Computed values

When the band of the C-O stretch of CO bonded to Ru (the lower in wavenumber of 2 such; one mode per cell) at the reacting site after the step O-Ru(C5H5)(CO)2* + H2O → O-Ru(OH)(CO)2* + CpH (earlier: RuCpEt(CO)2 binds at O-H and loses Et as C2H6) on low-cristobalite SiO2(101) (single-silanol coverage: 4.9 nm⁻²) (computational cell 1.6 nm² in area) is calculated with PBEsol (remark: such values missed their lab check in r2SCAN+rVV10; the product may have lower forms), the vibrational frequency in the harmonic approximation is 2030 1/cm. We ran HSE06 at r²SCAN's lattice on B substituting for Ga paired with Li substituting for Ga (B_Ga–Li_Ga) in hexagonal gallium mononitride (charge -1, C1 symmetry, local vibrational mode: the highest of 9) (remark: may lie within the host's longitudinal optical band) and found that its vibrational frequency in the harmonic approximation is 806 1/cm. When the band of the bend of OH bonded to Al (mixed with the Al-O stretch of OH bonded to Al; 4 modes per cell) at the reacting site before the step O-H* + MoO2Cl2 → O-MoO2Cl* + HCl on OH/H-terminated AlN(10-10) (one OH on each surface Al, one H on each surface N) (computational cell 0.9 nm² in area) is calculated with rev-vdW-DF2, the intensity-weighted band centre (harmonic) is 825 1/cm. We ran rev-vdW-DF2 on the band of the bend of SiH bonded to three Si (4 modes per cell) beside the reacting site before the step SiH2Cl2(g) → SiH2Cl* + Cl* (at two bonded surface atoms (bare Si and bare Si)) on otherwise H-terminated Si(110) (computational cell 1.3 nm² in area) and found that its intensity-weighted band centre (harmonic) is 606 1/cm.